At the GGA-PBEsol level, In substituting for Ga in B2 CoGa [Pm-3m] (1 in 16) shows a substitutional energy of 1.32 eV. At the r²SCAN level, Pt_Pd (11-fold site) in Pd7SnGe2 [Fmmm] (on 1 of 21 sublattice sites) shows a substitutional energy of 0.04 eV. According to r²SCAN, P_Si (site 3 of 4) in Ge5Si2 [Cm] (on 1 of 12 sublattice sites) has a substitutional energy of 0.62 eV. According to GGA-PBEsol, S_N (site 2 of 5) in ordered Hf0.6Zr0.2Ti0.2N [R3m] (on 1 of 20 sublattice sites) has a substitutional energy of 2.99 eV.